{"compound": "trigonal CdSn₂Se₃", "space_group": "P3̄m1, #164", "method": "HSE06 hybrid DFT", "calculated energy band gap [eV]": 0.3}
{"compound": "AuCd-type MoPt", "system": "-0.8% biaxial strain parallel to (010)", "method": "HSE06 hybrid DFT", "calculated energy band gap [eV]": 0.0}